First-principles data

[DFT-PBEsol] Mo2NbNi3Ru3W3 (P-1, triclinic): bulk modulus = 286 GPa
[DFT (r2SCAN)] HfN4Nb2Ta (P4mm, tetragonal): formation energy = -1.3 eV per atom